Within DFT-r2SCAN, orthorhombic SnSi2Ge3 in Imm2, #44 is found to have a volume per atom of 23.5 A^3/atom.

monoclinic AlGa3N2AsP in Cm, #8 was studied in MACE-MPA-0 (machine-learned potential), where its volume per atom equals 16.1 A^3/atom.

Within SevenNet-0 (machine-learned potential), tetragonal Ba3RuTi2O9 in P4/mmm, #123 is found to have a volume per atom of 13.2 A^3/atom.

Fe2PtNi in P4mm was studied in DFT-PBEsol, where its volume per atom equals 12.2 A^3/atom.